r2SCAN ΔSCF gives an O atom (of a hydroxyl; neighbours In at 2.27 Å (which has 6 O), In at 2.28 Å (6 O), In at 2.62 Å (6 O); H at 0.972 Å; 0.97 Å from the defect) at interstitial H (charge +1; as a hydroxyl; nearest metals In at 2.6 Å, In at 2.6 Å, In at 3.0 Å, Ga at 3.2 Å and In at 3.8 Å) in a-InGaZnO (In:Ga:Zn = 3:1:1) (remark: a learned potential made the glass; without the cell's charged background, about 0.2 eV higher per unit of positive charge) an oxygen 1s core-level binding energy minus its mean value in the film without defects of 1.74 eV.